When a Zn atom (bonded to 4 O; 3.08 Å from the defect) at interstitial H (charge +1; as a hydroxyl; nearest metals Ga at 2.3 Å, In at 2.6 Å, Ga at 2.6 Å, Zn at 2.7 Å and Ga at 2.9 Å) in a-InGaZnO4 is calculated with HSE06 on r2SCAN geometries (remark: such values missed their lab check; a learned potential made the glass), the quadrupole coupling C_Q of ⁶⁷Zn is 20.4 MHz.